Simulation summary

When holes in Ag2MoO4 in Fd-3m is calculated with r2SCAN+SOC, the 900 K Seebeck coefficient when doped to 1e+18 carriers per cubic centimeter is 867 μV/K, the 900 K Seebeck coefficient when doped to 1e+19 carriers per cubic centimeter is 668 μV/K, the 900 K Seebeck coefficient when doped to 1e+20 carriers per cubic centimeter is 470 μV/K and the 900 K Seebeck coefficient when doped to 1e+21 carriers per cubic centimeter is 276 μV/K.
We ran DFT (r2SCAN) on La$_{2}$O$_{6}$SrZr in R3 and found that its average phonon frequency of the Sr atoms is 155 cm-1, its average phonon frequency of the La atoms is 131 cm-1, its average phonon frequency of the Zr atoms is 224 cm-1 and its average phonon frequency of the O atoms is 360 cm-1.
When FMoO$_{4}$P in C2/m (absolute temperature 600 K) is calculated with r2SCAN+U, the grain-interior phonon thermal conductivity parallel to a at 100 nm grain size is 1.9 W m⁻¹ K⁻¹, the phonon thermal conductivity in the b direction inside one 100 nm grain is 3.2 W m⁻¹ K⁻¹ and the c-axis lattice thermal conductivity of a single 100 nm grain is 1.8 W m⁻¹ K⁻¹.
We ran hybrid DFT (HSE06) on BaO$_{6}$PtTe in P312 and found that its high-frequency dielectric constant ε$_{∞}$ is 3.77, its refractive index (RI) is 1.94, its Δn is 0.301, its reflectance in the transparent region below the gap is 0.103 and its electronic polarizability is 16.0 Å³ per formula unit.
We ran r2SCAN+rVV10 on O$_{12}$S$_{3}$Sn$_{2}$ in R$\bar{3}$ (remark: without LO-TO splitting) and found that its highest optical phonon frequency at Γ is 1281 cm-1.
We ran r2SCAN+rVV10 and HSE06 on MnP$_{2}$Rb$_{2}$S$_{6}$ in P2$_{1}$/c and found that its high-frequency dielectric constant ε$_{∞}$ is 3.96, its ε$_{ion}$ is 3.95, its refractive index (RI) is 1.99, its Δn is 0.238, its reflectance in the transparent region below the gap is 0.110 and its electronic polarizability is 32.9 Å³ per formula unit.
We ran DFT (r2SCAN) on NaCa2Al2(PO4)2(OH)F4·2H2O in P21/m and found that its root-mean-square displacement of aluminum atoms along a at 298 K is 0.078 Å, its rms displacement u$_{rms}$ of Al along [010] at T = 298 K is 0.065 Å, its Al c-axis RMS displacement at 298 K is 0.070 Å, its root-mean-square displacement of hydrogen atoms along a at 298 K is 0.147 Å, its rms displacement u$_{rms}$ of H along [010] at T = 298 K is 0.136 Å and its H c-axis RMS displacement at 298 K is 0.140 Å.
When mobile holes (h⁺) in BBe$_{2}$F$_{2}$O$_{3}$Rb in R32 is calculated with r2SCAN+SOC, the peak relaxation-time-normalized power factor at room temperature is 14 ×10¹⁰ W/(m K² s), the peak relaxation-time-normalized power factor at 600 K is 22 ×10¹⁰ W/(m K² s) and the peak relaxation-time-normalized power factor at 900 K is 25 ×10¹⁰ W/(m K² s).
When MgO$_{3}$Si in Pbca is calculated with DFT (r2SCAN), the wavenumber of the most intense infrared band is 935 cm-1, the intensity of the strongest IR band is 442 km/mol, the summed IR intensity ΣI_IR is 3406 km/mol and the highest LO frequency of the IR-active modes is 1152 cm-1.
We ran HSE06+SOC on conduction-band electrons in β-Ga$_{2}$Se$_{3}$ and found that its peak τ-scaled power factor σS²/τ at room temperature under the constraint abs(S) ≥ 100 μV K⁻¹ is 1.7 ×10¹⁰ W/(m K² s) and its peak τ-scaled power factor σS²/τ at 600 K under the constraint abs(S) ≥ 100 μV K⁻¹ is 16 ×10¹⁰ W/(m K² s).
When Mg3CdTe4 in P-4m2 (at 300 K) is calculated with r2SCAN+rVV10, the third- to second-order force ratio F$_{3}$/F$_{2}$ in percent at classical thermal displacements is 23, the percentage contribution of four-phonon processes to the scattering of heat-carrying phonons is 19 and the percentage of lattice thermal conductivity from wave-like tunnelling is 1.
When F$_{3}$NbO in Cmcm is calculated with r2SCAN+rVV10, the average phonon frequency of the Nb atoms is 273 cm-1, the average phonon frequency of the O atoms is 433 cm-1 and the average phonon frequency of the F atoms is 304 cm-1.